We ran r²SCAN on Sr2(AsO4)Cl (space group Pbcm, orthorhombic) and found that its ΔHf is -2.62 eV per atom.

We ran r²SCAN+rVV10 on PrCuS2 (space group P21/c) and found that its ΔHf is -1.62 eV per atom.